Calculated properties

Calculations on a C atom (bonded to 2 O and C, and to O of the surface) of intact adsorbed EtCOOH on bare monoclinic ZrO2(-111) (coverage 0.75 per nm²) with HSE06 ΔSCF on r2SCAN+rVV10 geometries (remark: its lab check passed, but had no case like this; at best metastable, as a reacted form is lower; a bond of the surface opens) yield a core-level C 1s binding energy (from the vacuum level of the adsorbate-free surface, calibrated to one measured line) of 294.27 eV. Calculations on one impact of a neutral 5 eV O atom on reconstructed bare β-Si3N4(0001) (normal incidence, impact line 1.78 Å from a N atom 0.8 Å below the top and 0.46 Å from a Si atom 1.9 Å below the top, slab at 0 K, at peak force on the projectile) with r2SCAN molecular dynamics (remark: the total energy wasn't well conserved; one trajectory, not a mean) yield a kinetic energy of the projectile of 0.22 eV. Calculations on an Co atom dissolved interstitially in amorphous TiSi2O6 (midgap Fermi level) with r2SCAN+rVV10 on r2SCAN geometries (remark: not checked against measurements; a learned potential made the glass) yield a most stable charge state of 2 e. With RPBE ΔSCF on r2SCAN+rVV10 geometries, we obtain for a C atom (bonded to 2 H, N and C) of intact adsorbed HNEtMe on bare TiN(100) (coverage 0.86 per nm²) (remark: its lab check passed, but had no case like this; the hole is probably overscreened in this small cell) a core-level C 1s binding energy (from the Fermi level, calibrated to one measured line) of 287.18 eV. With HSE06 on r2SCAN geometries, we obtain for an O atom (bonded to 1 In, 2 Ga and 1 Zn; 2.94 Å from the defect) at interstitial H (charge +1; as a hydroxyl; nearest metals In at 2.6 Å, Ga at 2.6 Å, In at 2.7 Å, In at 3.1 Å and In at 3.2 Å) in In-Ga-Zn oxide (amorphous, 2:1:3 metal atomic ratio) (remark: such values missed their lab check; a learned potential made the glass; includes a lasting rearrangement of the glass) a quadrupole coupling C_Q of ¹⁷O of 3.47 MHz. Calculations on gaseous In2(C4H11OSi)2(CH2SiMe3)4 (C4H11OSi has SMILES C[Si](C)(C)C[O-], CH2SiMe3 has SMILES C[Si](C)(C)[CH2-]) (from a hypothetical P-1 polymorph, 2 formula units per primitive cell, isotypic with the Ga analogue) with rev-vdW-DF2 yield a dipole moment of 0.00 D, a lowest harmonic wavenumber of 1 cm-1, a mean In-O bond length of 2.210 Å and a mean In-C bond length of 2.176 Å. Calculations on interstitial H in amorphous InGaZnO4 of low density (4.75 g/cm³) (168-atom sample no. 5) with r2SCAN + transition-state theory (remark: a learned potential made the glass; the activation energy is too high, to judge by measurements) yield a log10 of the diffusivity's Arrhenius prefactor in cm²/s (charge +1, 100 to 400 °C) of -1.3. With DD-r2SCAN, we obtain for Y on Zr's site next to interstitial H in HfZrO4 (space group Pc) (an ordered alloy, in its lowest form at each charge) (remark: not checked against measurements) a lowest principal value of the elastic dipole (positive if it expands the crystal) (charge 0) of 6.9 eV, a middle principal value of the elastic dipole (positive if it expands the crystal) (charge 0) of 11.5 eV and a highest principal value of the elastic dipole (positive if it expands the crystal) (charge 0) of 13.2 eV.